gaseous BiS (name: bismuth monosulfide) was studied in binary-encounter-Bethe (BEB) theory on Hartree-Fock orbitals with an ωB97M-V threshold (remark: not checked against measurements), where its total electron-impact ionization cross section at 8 eV equals 0.0254 Å², its total electron-impact ionization cross section at 10 eV equals 0.589 Å², its total electron-impact ionization cross section at 12 eV equals 1.64 Å², its total electron-impact ionization cross section at 15 eV equals 3.45 Å², its total electron-impact ionization cross section at 20 eV equals 5.59 Å² and its total electron-impact ionization cross section at 30 eV equals 7.89 Å².

The removal of one surface atom as H2O(g) on α-cristobalite SiO2(101) with 4.9 F per nm², after adsorbing 1.2 HF per nm² (1.63 nm² cell) was studied in HSE06//r2SCAN+rVV10 (remark: not checked against measurements; a rebuilt layer, which a real surface needn't reach; an upper bound), where its ΔE_rem (minimum over sites found, any ligands supplied by the surface) equals -0.03 eV.